Computed values

Crystal	Space group	Case	Functional	Remark	Quadrupole coupling eQVzz/h of ⁴⁷Ti [MHz]
wurtzite AlN	P63mc	Mg on Al's site next to Ti on Al's site, charge +1, spin 1/2, about Cs symmetry, nucleus: Ti with 4 N at 1.88 to 1.93 Å, part of the defect, 4.99 Å from the atom with the most spin	DD-PBE0 on HSE06 geometries	not checked against measurements	11.7
anatase (O$_{2}$Ti)	-	nearest-neighbor N$_{O}$–N$_{O}$ pair, charge +1, spin 1/2, about Cs symmetry, nucleus: Ti with 4 O at 1.84 to 1.93 Å and 2 N at 1.90 to 2.23 Å, 2.23 Å from the atom with the most spin	DD-PBE0 on HSE06 geometries	not checked against measurements; this charge is never the stable one	6.80
tetragonal SrTiO3	I4/mcm	Tc on Ti's site, charge -1, spin 1, about C2h symmetry, nucleus: Ti with 6 O at 1.92 to 1.99 Å, 3.9 Å from the atom with the most spin, mean of 2 alike	PBEsol on HSE06 geometries	not checked against measurements; some of the distortion may be the host's own; the sign means little, as η is near 1	1.42
4H-SiC	P63mc	Cl on C's site next to Ti on Si's site, 4H polytype, charge 0, spin 1/2, on the quasi-cubic site of C and the quasi-cubic site of Si, about Cs symmetry, nucleus: Ti with 4 C at 1.96 to 2.39 Å, 1 Cl at 2.41 Å and 1 Si at 2.64 Å, part of the defect and with the most spin	DD-PBE0 on HSE06 geometries	not checked against measurements; the ground state is unsure	52.7